rSCAN predicts that Cu4SnSiS6 (Cm) (remark: doubtful: it includes the strain energy of another functional's geometry) has a mixing energy relative to Cu2SiS3 and Cu2SnS3 in the Imm2 structure of 4.024 meV/atom.